{"compound": "titanium(IV) oxide", "space_group": "P42/mnm, No. 136", "system": "rutile-type structure, uniaxial tension along [100], other stresses relaxed", "method": "r2SCAN", "remark": "past the first instability in r2SCAN", "separation of the titanium–oxygen neighbours most extended by the load at 32.5% applied tensile strain [Å]": 2.418, "separation of the titanium–oxygen neighbours most extended by the load at 35% applied tensile strain [Å]": 2.468}
{"compound": "TiN", "space_group": "Fm-3m", "system": "ordered alloy with O on 1 of 8 N sites, neutral Ti8N7O cell of symmetry Fm-3m, in tension along [100], other stresses relaxed", "method": "r2SCAN", "separation of the titanium–oxygen neighbours most extended by the load at 0% applied tensile strain [Å]": 2.211, "separation of the titanium–oxygen neighbours most extended by the load at 1% applied tensile strain [Å]": 2.244, "separation of the titanium–oxygen neighbours most extended by the load at 2.5% applied tensile strain [Å]": 2.296, "separation of the titanium–oxygen neighbours most extended by the load at 5% applied tensile strain [Å]": 2.391, "separation of the titanium–oxygen neighbours most extended by the load at 7.5% applied tensile strain [Å]": 2.488, "separation of the titanium–oxygen neighbours most extended by the load at 10% applied tensile strain [Å]": 2.585}